Task: estimate the RPBE on rescaled r2SCAN geometries result for a freestanding 1.07 nm (111) film of nickel monoaluminide (NiAl) (Pm-3m) (13 atomic layers thick, Al-terminated top and bottom, current in the [10-1] direction at 300 K) (remark: not checked against measurements).
Answer: width-normalized ballistic conductance at ΔEF = -0.2 eV 10.7 G₀/nm, width-normalized ballistic conductance at ΔEF = -0.1 eV 10.2 G₀/nm, width-normalized ballistic conductance at ΔEF = +0.1 eV 10.1 G₀/nm and width-normalized ballistic conductance at ΔEF = +0.2 eV 11.0 G₀/nm

Q: What does RPBE on rescaled r2SCAN geometries give for an additional O atom in a-Ta36Si14N50 (mean over cells, most stable site half filled in equilibrium with ideal triplet O2 gas) (remark: not checked against measurements; the glass itself settled at a site, which makes this unsure; a cell of the glass isn't fully settled; a learned potential made the glass)?
A: The decimal logarithm of the gas-phase pressure in bar at 25 °C is -105.6, the decimal logarithm of the gas-phase pressure in bar at 100 °C is -82.4 and the decimal logarithm of the gas-phase pressure in bar at 400 °C is -41.4.

Q: What does DFT (r2SCAN) give for polar orthorhombic Hf0.5Zr0.5O2 whose cation sites are 3.12% Al and 3.12% Y, with 1.56% of the O sites vacant to compensate (unstressed, one Hf15Zr15AlYO63 special quasi-random structure, single-domain, long axis labelled 1, positive 3 along the polarization relative to the fluorite parent phase) (remark: not checked against measurements)?
A: The elastic tensor component C44 is 82 GPa, the elastic tensor component C55 is 71 GPa and the elastic tensor component C66 is 111 GPa.

Q: What does LAK on r2SCAN geometries give for an O atom (of a hydroxyl; neighbours Zn at 2.11 Å (which has 4 O), In at 2.24 Å (5 O), Zn at 2.25 Å (4 O); H at 0.975 Å; 0.98 Å from the defect) at interstitial H (charge +1; as a hydroxyl; nearest metals Zn at 2.4 Å, Zn at 2.4 Å, Ga at 2.7 Å, In at 2.9 Å and Zn at 3.4 Å) in amorphous InGaZnO4 of low density (4.75 g/cm³) (remark: such values missed their lab check; a learned potential made the glass)?
A: The ¹⁷O C_Q is -5.50 MHz and the quadrupolar asymmetry parameter ηQ is 0.17.

Task: estimate the HISS + one-dimensional multiphonon theory with HSE06 coupling result for an As_i center in silicon-I (μ_tot(q = +3) = 0 μB, μ_tot(q = +2) = 1 μB) (remark: the same atoms are lower as another defect; it has rearranged away from the named sites; one charge is never the lowest (negative U); the carrier changes its orbital on the way; one vibration describes it poorly; such values missed their lab check badly, and real capture can be far faster).
Answer: direct NMP hole capture cross section, 300 K, charge state +2 9.7e-20 cm²

Task: estimate the scalar-relativistic CCSD(T) result for an isolated pair of neutral Rb and Tl atoms (lowest electronic state found, relative to the separate atoms) (remark: not checked against measurements; lacks spin-orbit coupling, which matters here).
Answer: interatomic potential at 3 Å -0.016 eV

Task: estimate the HSE06 (relaxed in HSE06) result for F_i in a-In-Zn-O (In:Zn = 5:1) (fluoride site at q = -1, F–In bond lengths 2.21, 2.32 and 2.36 Å, EF at the CBM, referenced to ½F2) (remark: a learned potential made the glass; not checked against measurements; one site in one model).
Answer: E_f (q = -1) -2.99 eV

Task: estimate the PBE0-D3(BJ) result for the gas-phase reaction TeCl2 + H2O → TeCl(OH) + HCl.
Answer: magnitude of the imaginary vibrational frequency at the first-order saddle point 650 1/cm, RTS(O-H) for bond breaking 1.259 Å, RTS(Te-Cl) for bond breaking 2.885 Å, d(Cl-H) of the forming bond in the transition state 1.505 Å and d(Te-O) of the forming bond in the transition state 2.053 Å

Q: What does B3LYP-D4/C-PCM give for the second transition state in the aqueous cleavage of the Si-F bond of Si(SiH3)3-F (a cluster model of silicon after a halogen's etch) by water (6 further explicit waters, in pure water, associative path; at this point: Si-F breaks and H transfer)?
A: The interatomic distance r(Si-F) for the bond to the departing group is 1.900 Å and the absolute value of the imaginary frequency is 460 1/cm.

Q: What does r2SCAN-D4//ωB97X-D3(BJ) give for the gas-phase ion-pair formation e⁻ + BCl3(NCMe) → BCl3⁻ + MeCN⁺ + e⁻ (NCMe: acetonitrile) (remark: not checked against measurements)?
A: The thermochemical reaction threshold ΔE(0 K) is 11.37 eV.

Task: estimate the DD-r2SCAN result for a Nb_Si center in alpha-quartz silica (P3221) (μ_tot(q = +1) = 0 μB, μ_tot(q = 0) = 1 μB).
Answer: (+1/0) charge transition level above the VBM 6.17 eV and (+1/0) charge transition level below the CBM 4.41 eV

Q: What does r2SCAN+rVV10 on rescaled rev-vdW-DF2 geometries give for the Al-terminated θ-CuAl2(001) surface with one Al atom at 2.3 Å depth replaced by Si (remark: the same calculation in rev-vdW-DF2 missed its lab check on pure metals)?
A: The Si-for-Al substitution energy vs. solid silicon and aluminum is 0.62 eV and the seg. energy (ref. like site at depth 4.7 Å, negative favors this site) is 0.03 eV.

Task: estimate the rev-vdW-DF2 result for inward migration of oxygen at the Ni/Si-terminated (111) surface of NiSi (axes b < a < c, 1.3 O atoms/nm², from its most stable site on the surface to that up to 2.15 Å deep) (remark: not checked against measurements; rough, as the saddle is mainly a motion of other atoms; the saddle leads to a state with a displaced host atom).
Answer: shift in activation energy due to zero-point vibrations -0.02 eV and attempt frequency at 300 °C 5.4e+12 s⁻¹

Q: What does HSE06 ΔSCF give for an O atom (bonded to 1 H at 0.99 Å, 2 Zn at 2.03 to 2.06 Å and 1 In at 2.23 Å; bonded to the added H; 3.0 Å into the amorphous InGaZnO4 from the interface) at interstitial H (charge +1; 2.2 Å into the amorphous InGaZnO4 from the interface) in a stack of amorphous Al2O3 on amorphous InGaZnO4 (remark: atoms' shifts narrowly missed their lab check; one small model of the interface; includes a wider rearrangement of the stack)?
A: The defect-induced shift in the O 1s binding energy of the same atom is 1.50 eV.

Q: What does ωB97M-V without VV10//ωB97X-D3(BJ) give for gaseous LaH3 (name: lanthanum trihydride) (remark: not checked against measurements)?
A: The mean static electronic polarizability volume α′ is 9.23 Å³.

Q: What does r2SCAN + Landauer transport give for interstitial O at the (113) twin boundary in C54 TiSi2 (2.79 solute atoms per nm², with a the shortest axis and c the longest) (remark: this method missed its lab check on pure metals' clean boundaries; may not be converged)?
A: The change in specific resistance relative to the clean grain boundary is 0.55 fΩ m², the Sharvin-corrected specific resistance is 2.22 fΩ m², the ⟨R⟩, average electron reflection probability is 57.1 % and the Landauer conductance per unit cross-sectional area is 0.2571 ×10¹⁵ S/m².

Task: estimate the B2GP-PLYP-D3(BJ)//ωB97X-D3(BJ) result for the gas-phase dissociative ionization e⁻ + GaF3(py) → GaF2(py)⁺ + F + 2 e⁻ (py: pyridine) (remark: not checked against measurements).
Answer: thermochemical reaction threshold ΔE(0 K) 12.03 eV

Task: estimate the harmonic transition-state theory on optB88-vdW//rev-vdW-DF2 result for the reaction Ir(cod)(Cp)* → Ir(cod)* + (Cp)* on Ir(211) (cod: 1,5-cyclooctadiene) (remark: the same calculation in rev-vdW-DF2 missed its lab check on barriers; the path may rise further; only an estimate, as no saddle converged).
Answer: 200 °C forward rate constant, log10(k/s⁻¹) 7.0, 300 °C forward rate constant, log10(k/s⁻¹) 7.9, 400 °C forward rate constant, log10(k/s⁻¹) 8.6, base-10 logarithm of the per-site reverse rate constant in s⁻¹ at 300 °C and unit coverages -22.9 and log10 of the probability of reaction per surface impingement from the gas at 300 °C 0.0

Q: What does DFT (r2SCAN) give for a Ge monovacancy in the vicinity of the Si0.75Ge0.25(001)/SiO2 interface with Si0.75Ge0.25 epitaxially strained to Si (0.5 Å into Si0.75Ge0.25 from interface no. 1, site having 1 Ge and 3 Si atoms as bonding partners) (remark: one site in one model; includes a wider rearrangement of the stack; a lower state of another sort isn't counted; the same calculation in HSE06 missed its lab check)?
A: The U_eff (q = -1) is 0.12 eV.

Task: estimate the PBE0-D3(BJ)//ωB97X-D3(BJ) result for the gas-phase ion-pair formation e⁻ + YH(OMe)2 → YH(OMe)⁺ + OCH3⁻ + e⁻ (remark: not checked against measurements).
Answer: thermochemical reaction threshold ΔE(0 K) 9.06 eV

Q: What does rev-vdW-DF2 give for cyclo[BBB] adsorbed on Ru(10-15) (remark: this method missed its lab check)?
A: The formation energy referenced to gas-phase BH3 and H2 is -4.38 eV.

Q: What does ωB97M-V//ωB97X-D3(BJ) give for gaseous Ni(SiH3)Cp?
A: The multiplicity of the most stable spin state is 3.

Q: What does LDA on r2SCAN+rVV10 geometries give for a 180° wall with an (010) wall plane in the polar o-phase (Pca2_1) of Hf0.75Zr0.25O2 (with the tetragonal pattern reversed and the polar layers in register, which is locally Pbca, cations ordered with one Zr in each 12-atom cell) (remark: not checked against measurements)?
A: The EDW is -36 mJ/m² and the barrier for the whole domain wall to move one step, with oxygen crossing the cation plane is 248.0 mJ/m².

Q: What does RPBE on r2SCAN+rVV10 geometries give for one Rh atom on a free-standing 1H-MoTe2 sheet with an isolated Mo vacancy (remark: not checked against measurements; a trap on the path costs more to leave; leaving the opening costs more)?
A: The through-sheet diffusion barrier from where the atom lands is 0.58 eV.

Task: estimate the DFT (r2SCAN) result for a Ga atom (bonded to 4 O; 2.44 Å from the defect) at interstitial H (charge +1; as a hydroxyl; nearest metals Ga at 2.4 Å, Ga at 2.4 Å, Ga at 2.7 Å, Ga at 2.7 Å and Ga at 2.7 Å) in amorphous Ga2O3 (remark: such values missed their lab check; a learned potential made the glass; the sign means little, as η is near 1).
Answer: NQCC C_Q for Ga-71 -9.4 MHz and quadrupolar asymmetry parameter ηQ 0.99

Q: What does B3LYP-D4/C-PCM with no outer waters give for [Al(SO4)(H2O)5]⁺ in aqueous solution (octahedral, singlet, ligand bound by 1 sulfuryl O; ligand, in any protonation state: sulfate)?
A: The bond distance d(O–H) for the H with the most positive atomic charge is 0.973 Å, the zero-point energy is 382.3 kJ/mol and the CN_Al is 6.

Q: What does LC-ωPBE-D3(BJ)/SMD//B3LYP-D4 with no outer waters give for the aqueous conversion of [ZrCl3(OH)2(H2O)]⁻ (octahedral, singlet) to [ZrCl3(OH)2(H2O)2]⁻ (pentagonal bipyramidal, singlet) (atom balance closed with H2O(liq)) (remark: not checked against measurements)?
A: The change in standard Gibbs free energy at 25 °C is 45.0 kJ/mol.

Q: What does hybrid DFT (HSE06) give for a silicon vacancy (V_Si) in the vicinity of the Si(001)-HfO2 interface (0.3 Å into the Si from interface 1, the upper (001) face of Si against HfO2, at a site bonded to 2 O + 2 Si) (remark: one site in one model; includes a wider rearrangement of the stack; not converged with the cell's size; this method missed its lab check)?
A: The (0/-2) charge transition level above the Si VBM is 1.13 eV, the (0/-2) charge transition level below the CBM of Si is 0.00 eV, the thermodynamic charge-state transition energy (0/-2) measured from the valence band top of amorphous HfO2 is 3.30 eV and the EC − Et (0/-2, a-HfO2) is 2.25 eV.

Q: What does ωB97M-V//r2SCAN+rVV10 give for the reaction N-H* + Mo(NtBu)2(NMe2)2 → N-Mo(NtBu)2(NMe2)* + HNMe2 (first ligand exchange) on β-Si3N4(0001) with 6.0 NH2 and 6.0 NH per nm² (1.50 nm² cell) (remark: r2SCAN+rVV10 missed its lab check on barriers)?
A: The energy barrier measured from the adsorbed state is 0.93 eV, the apparent activation energy (TS relative to the separated reactants) is 0.08 eV and the reverse reaction barrier relative to the adsorbed product state is 0.74 eV.

Task: estimate the r2SCAN + T-matrix and Boltzmann transport result for a Zr_C center in 3C-silicon carbide (1×10²⁰ cm⁻³ defects in the +2 charge state, Zr displaced on relaxation into an interstitial–vacancy-like pair, without phonon–carrier scattering) (remark: this method missed its lab check on dopants that give free carriers).
Answer: average phonon-defect scattering rate at 2 THz due to the mass difference only 0.63 ns⁻¹, average phonon-defect scattering rate at 3 THz due to the mass difference only 4.5 ns⁻¹, average phonon-defect scattering rate at 4 THz due to the mass difference only 26 ns⁻¹, average phonon-defect scattering rate at 6 THz due to the mass difference only 340 ns⁻¹, average phonon-defect scattering rate at 8 THz due to the mass difference only 100 ns⁻¹ and average phonon-defect scattering rate at 12 THz due to the mass difference only 67 ns⁻¹

Q: What does hybrid DFT (HSE06) give for Sn on In's site beside a vacancy of Se in free-standing monolayer InSe (remark: the defect holds the carrier little better than the perfect sheet does; such values missed their lab check)?
A: The (+2/+1) charge transition level above the VBM is -0.59 eV, the (+2/+1) charge transition level below the CBM is 2.86 eV and the (+2/+1) charge transition level relative to the vacuum level is -7.03 eV.

Task: estimate the HSE06 on r2SCAN geometries result for a Ga atom (bonded to 5 O at 1.84 to 2.32 Å) in amorphous indium gallium zinc oxide with an atomic ratio of In:Ga:Zn = 1:2:1 (defect-free, melt-quenched sample 4) (remark: such values missed their lab check; a learned potential made the glass).
Answer: NQCC C_Q for Ga-71 26.7 MHz